Calculated properties

DFT (PBE) gives In2GaN3 in I4/mmm (constrained to the Sc2GaN3 lattice) (remark: doubtful) a me* of 0.27 m_0. DFT-LDA gives W4S3Se5 in P3m1 (+2.25% uniaxial strain along [0001]) a me* of 0.36 m_0. GFN1-xTB (tight binding) predicts that SnSi5Ge6 in Cm (remark: doubtful) has a me* of 0.31 m_0. RPBE predicts that YScInN3 in P3m1 has a me* of 0.48 m_0. DFT (PBEsol) gives a freestanding sheet of ordered W0.5Mo0.5Se2 (+2% in-plane biaxial strain) a me* of 0.39 m_0. GLLB-SC gives CdCl2 in P42/mnm a me* of 0.36 m_0. DFT (PBE) predicts that yttrium oxyiodide in P4/nmm (constrained to the BiOI lattice) has a me* of 1.77 m_0. DFT (PBEsol) predicts that Hf3SnO8 in P-4m2 (at 4 gigapascals) has a me* of 0.44 m_0. DFT-LDA gives Al3B3N5As in Amm2 a me* of 0.44 m_0. PBEsol+D3(BJ) predicts that cubic perovskite potassium magnesium fluoride in Pm-3m has a me* of 0.51 m_0. DFT (PBE) predicts that YAl3In2N6 in P3m1 has a me* of 0.41 m_0. PBE+D3(BJ) gives ordered In0.75Ga0.25Se in P3m1 (-1% (0001) biaxial strain) a me* of 0.09 m_0. DFT-LDA gives Al3P2As in P3m1 a me* of 0.32 m_0. r2SCAN meta-GGA predicts that ZrTiN2O in Cc has a me* of 1.34 m_0. r2SCAN meta-GGA gives cubic potassium hexabromostannate in Fm-3m (-0.8% (001) biaxial strain) a me* of 0.34 m_0. DFT (PBEsol) predicts that Li2VNbO6 in P4/m (remark: doubtful) has a me* of 0.48 m_0.